Computed values

According to r2SCAN, Al3Ga4InSr2 in P-4m2 has a colour CIELAB (L*) of 81, a colour CIELAB (a*) of 2, a colour CIELAB (b*) of -4 and a colour CIELAB (C*) of 4.
At the r2SCAN level, Ca2O8Pt3 in C2/m shows an elastic constant (C44) of 51.6 GPa, an elastic constant (C55) of 44.7 GPa, an elastic constant (C66) of 26.7 GPa, an elastic constant (C15) of -5.6 GPa, an elastic constant (C25) of -11.0 GPa and an elastic constant (C35) of -19.2 GPa.
At the r2SCAN level, AlCaInSr in F-43m shows a states at the Fermi level of 0.50 per eV per atom.
According to r2SCAN, Ru4Sc3Sn in R-3m has a wavelength (dip in reflectance) of 680 nm and a reflectance (dip in reflectance) of 35 %.
According to r2SCAN+U, K4O17Si4U3 in C2/m has an electrons per atom (filled shells, Si 3p) of 0.9, a band centre from the valence band top (filled shells, Si 3p) of -6.23 eV, an electrons per atom (filled shells, O 2p) of 4.9 and a band centre from the valence band top (filled shells, O 2p) of -4.55 eV.
At the r2SCAN+rVV10 level, beta-gold monoselenide shows an elastic constant (C11) of 38.1 GPa, an elastic constant (C12) of 17.3 GPa, an elastic constant (C13) of 27.9 GPa, an elastic constant (C22) of 110 GPa, an elastic constant (C23) of 31.1 GPa and an elastic constant (C33) of 48.0 GPa.
At the r2SCAN level, trizirconium tetranitride in R-3m shows a mean Bader basin volume (Zr) of 10.9 Å³ and a mean Bader basin volume (N) of 13.4 Å³.
At the r2SCAN level, Ir3Ni2Sr in P6/mmm shows a mean Bader basin volume (Sr) of 15.9 Å³, a mean Bader basin volume (Ni) of 11.7 Å³ and a mean Bader basin volume (Ir) of 19.3 Å³.
At the r2SCAN level, Sr2HoNbO6 in P21/c shows a bulk modulus of 151 GPa.
At the r2SCAN level, CeNp2S6U3 in C2/m shows a magnetisation of 0.054 T and a spin polarisation at Fermi level of -9 %.
According to r2SCAN, HfTi4In in Cmmm has a permittivity at 633 nm (ε1) of -0.46 and a permittivity at 633 nm (ε2) of 27.
According to r2SCAN, BaGaZn in C2/m has a unscreened plasma energy of free electrons of 3.46 eV, a least unscreened plasma energy over polarisations of 2.71 eV, a lowest plasmon of 9.99 eV, a sunlight absorbed by an opaque piece of 49 %, a daylight through a 10 nm film of 31 % and a width of hyperbolic range of 0.00 eV.
At the r2SCAN level, Ca3In3Mg2 in Immm shows an absorption of a small sphere in water (400 to 700 nm) of 16 μm²/μm³ and an absorption of a small sphere in water (700 to 1350 nm) of 5.0 μm²/μm³.
At the r2SCAN level, NiPS in Pca21 shows a plasma frequency of 1.40 eV, a rms Fermi velocity of 1.93 ×10⁵ m/s, a resistivity times mean free path of 54.1 ×10⁻¹⁶ Ω m², a lowest plasma frequency of 1.35 eV, a highest plasma frequency of 1.49 eV and a resistivity times mean free path along best axis of 50.7 ×10⁻¹⁶ Ω m².
At the r2SCAN+rVV10 level, Ca2IrGa in R3m shows a colour CIELAB (L*) of 74, a colour CIELAB (a*) of -2, a colour CIELAB (b*) of -7 and a colour CIELAB (C*) of 7.
According to r2SCAN, Ir2SiSn in Pmmn has a resistivity times mean free path along worst axis of 24.8 ×10⁻¹⁶ Ω m².
According to r2SCAN, Ag9Au2Sb in P4/mmm has a reflectance (450 nm) of 59 %, a reflectance (550 nm) of 66 %, a reflectance (633 nm) of 82 % and a reflectance (650 nm) of 84 %.
At the r2SCAN level, Rb3K2PuO6 in C2/m shows an electron density of states mass of 15 m_e, an effective density of conduction states at 300 K of 1.4e+21 per cm³, a distance to the next conduction band of its spin of 0.00 eV, a distance to the conduction bottom of the other spin of 0.17 eV, a hole mass of 6.6 m_e and a hole density of states mass of 8.6 m_e.
At the r2SCAN+U shifted to the HSE06 gap level, Fe2NbO24P6Ti3 in P1 shows a theoretical onset above band gap of 0.00 eV, an onset of direct absorption at 10 per μm of 1.48 eV, a direct absorption at 589 nm of 1.5 per μm and an efficiency of an ideal solar cell 0.5 μm thick by direct absorption of 23.1 %.
At the HSE06 level, Mn2NpSe6Tl3 in C2/m shows a theoretical band gap of 0.00 eV.
According to r2SCAN+U shifted to the HSE06 gap, Li2Mn3O8Te in C2/c has a refractive index at long wavelengths of 1.97, an electronic permittivity of 3.89, a refractive index at 589 nm of 2.17, a birefringence at long wavelengths of 0.050, a birefringence at 589 nm of 0.221 and an onset of direct absorption at 1 per μm of 2.12 eV.
At the r2SCAN level, GeMnPd5 in P4/mmm shows a states at the Fermi level of 0.28 per eV per atom.
At the r2SCAN+rVV10 level, Ag2Cl8OsPb in P2/m shows a volume of 24.3 Å³/atom.
According to r2SCAN, F7NaPu2 in R-3m has a hole mass (in the ab plane) of 25 m_e.